With DFT-LDA, we obtain for CaAlYZn (P4mm) an average volume per atom of 22.4 Å3/atom.